First-principles data

r2SCAN+rVV10 run on glassy WO₃, reaction W-O + HBr → W-Br + H-O of one molecule with one W-O bond, at one 1.69 Å bond picked as typical, with the attacked W bonded to 5 O, and the leaving O to 1 W, in the product (remark: a learned potential made the glass; its cells are open ones, with large voids; the attacked bond doesn't fully break) finished: distance from the attacked W to the leaving O = 1.86 Å, distance from the attacked W to the molecule's Br = 2.48 Å, distance from the molecule's Br to the transferred H = 3.33 Å, distance from the leaving O to the transferred H = 0.98 Å